DFT results

crystal & space group & case & functional & remark & result \\
\hline
NaPb2O6I & P2_1/c & oxygen-site fluorine (FO) (site 3 of 3), 1/24 substitution & PBEsol & - & net spin magnetization integrated over the cell 1 Bohr magnetons; largest local spin magnetic moment μ_spin 0.172 Bohr magnetons \\
Cs2AgVS4 & Fddd & vanadium-site tin (Sn_V), Sn doping level: 16.7% & GAM & - & net spin magnetization integrated over the cell 0.992 Bohr magnetons; largest local spin magnetic moment μ_spin 0.069 Bohr magnetons \\
BaY2O4 & Fd-3m & neutral Y interstitial, 28-atom cell & WC & doubtful & net spin magnetization integrated over the cell 0.000 Bohr magnetons; largest local spin magnetic moment μ_spin 0.000 Bohr magnetons \\
β-BiTaO4 & - & bismuth-site magnesium (MgBi) (site 1 of 2), 1/4 substitution & PBEsol & - & net spin magnetization integrated over the cell 0.992 Bohr magnetons; largest local spin magnetic moment μ_spin 0.179 Bohr magnetons \\
6H-Ba4Ta2O9 & P6_3/m & tantalum-site tin (SnTa), 1/4 substitution & PBEsol & - & net spin magnetization integrated over the cell 0.999 Bohr magnetons; largest local spin magnetic moment μ_spin 0.177 Bohr magnetons \\
L10 MnAl & - & manganese-site bismuth (BiMn), 1/16 substitution & r²SCAN & doubtful & net spin magnetization integrated over the cell 42.39 Bohr magnetons \\
FeRh4AuGa2 & P4/mmm & neutral rhodium on the gallium site (RhGa) (next to 4 Fe and 8 Rh), periodic cell with 32 atoms & PBEsol & doubtful & net spin magnetization integrated over the cell 17.05 Bohr magnetons \\
Ba2SiS4 & Ama2 & Sb substituting for Si, 1 in 4 & MGGAC & - & net spin magnetization integrated over the cell 1 Bohr magnetons; largest local spin magnetic moment μ_spin 0.197 Bohr magnetons \\
GaAl2As3 & Pm & neutral arsenic vacancy (VAs) (site 1 of 6), periodic cell with 24 atoms & PBEsol+D3 & doubtful & net spin magnetization integrated over the cell 0.247 Bohr magnetons; largest local spin magnetic moment μ_spin 0.051 Bohr magnetons \\
spinel ZnGa2O4 & - & zinc-site sodium (NaZn), 1/8 substitution & PBEsol & - & net spin magnetization integrated over the cell 0.954 Bohr magnetons; largest local spin magnetic moment μ_spin 0.061 Bohr magnetons \\
Na2GeSe3 & P2_1/c & selenium-site bromine (BrSe) (site 2 of 3), 1/24 substitution & TM & - & net spin magnetization integrated over the cell 0.998 Bohr magnetons; largest local spin magnetic moment μ_spin 0.236 Bohr magnetons \\
Ga3Al3P4As2 & P-4m2 & gallium-site mercury (HgGa) (next to 4 As), 1/12 substitution & LDA & doubtful & net spin magnetization integrated over the cell 0.309 Bohr magnetons; largest local spin magnetic moment μ_spin 0.060 Bohr magnetons \\
Bi2Ge3O9 & P63/m & Mn substituting for Bi, 1 in 4 & r²SCAN & - & net spin magnetization integrated over the cell 4 Bohr magnetons; largest local spin magnetic moment μ_spin 3.308 Bohr magnetons \\
ZrMnGe2 & P4/nmm & manganese-site molybdenum (MoMn), 1/8 substitution & PBEsol & doubtful & net spin magnetization integrated over the cell 14.01 Bohr magnetons \\
TlSn2Br5 & Fmmm & In substituting for Sn, 1 in 8 & AM05 & - & net spin magnetization integrated over the cell 1.002 Bohr magnetons; largest local spin magnetic moment μ_spin 0.334 Bohr magnetons \\
ordered Cd0.75Zn0.25O & Pmn2_1 & cadmium-site gold (AuCd) (site 1 of 2), 1/12 substitution & r2SCAN+D4 & - & net spin magnetization integrated over the cell 1 Bohr magnetons; largest local spin magnetic moment μ_spin 0.300 Bohr magnetons \\